DFT results

Sc5CS4 (I4/mmm)
functional: r2SCAN
per-atom electron population of the occupied Sc(3d) states: 1.9
scandium 3d band centre (filled states only, Fermi level at zero): -3.54 eV
per-atom electron population of the occupied C(2p) states: 3.5
carbon 2p band centre (filled states only, Fermi level at zero): -2.29 eV
per-atom electron population of the occupied S(3p) states: 4.8
sulfur 3p band centre (filled states only, Fermi level at zero): -5.45 eV

In2ZnPtBa (P4/nmm)
functional: r2SCAN
NN Pt–In separation: 2.72 Å
NN Zn–In separation: 2.79 Å
NN Ba–In separation: 3.59 Å

TiNa3F8 (Cmcm)
functional: r2SCAN shifted to the HSE06 gap
E_onset (direct absorption, α = 1/μm): 4.39 eV
calculated absorption onset relative to the band gap: 0.00 eV
E_onset (direct absorption, α = 10/μm): 5.22 eV
absorption coefficient at 589 nm from direct transitions: 0.00 per μm
η_max of an ideal 0.5 μm thick solar cell (direct transitions only): 0.0 %

Pt4Ba2GeSb3 (P-4m2)
functional: r2SCAN
mass density: 10.6 g/cc

FeHP2O7 (P21/c)
functional: r2SCAN+U
pressure coefficient of the band gap dE_g/dP: 8.5 meV/GPa
calculated V(dE_g/dV): -0.25 eV
calculated slope of the minimum direct gap vs. ln(V/V0): -0.49 eV
slope of ln(magnetic moment) vs. ln(volume): 0.01
bulk modulus B: 29.6 GPa

MoPbCsF6 (Imma)
functional: r2SCAN+U
magnetization M: 0.33 μB per atom

Pt2Rh6Nb (C2/m)
functional: r2SCAN
R(450 nm): 70 %
R(550 nm): 72 %
R(633 nm): 72 %
R(650 nm): 73 %

AgYSr2S4 (P2/m)
functional: r2SCAN shifted to the HSE06 gap
long-wavelength index of refraction: 2.29
optical permittivity ε_opt: 5.23
optical constant n at 589 nm: 2.40
Δn (long-wavelength limit): 0.053
birefringence value (Δn) at λ = 589 nm: 0.073
E_onset (direct absorption, α = 1/μm): 3.07 eV